Calculations on Ni migration along the Σ5 (210)[001] symmetric tilt grain boundary in fcc Al with PBEsol (remark: the same calculation in r2SCAN missed its lab check) yield a migration energy of the Ni–vacancy pair on Al sites along [001] of 0.89 eV, a migration energy of the Ni–vacancy pair on Al sites along [1-20] of 1.02 eV, a migration activation energy E_m of interstitial(cy) Ni parallel to [001] of 1.07 eV and a migration activation energy E_m of interstitial(cy) Ni parallel to [1-20] of 1.15 eV.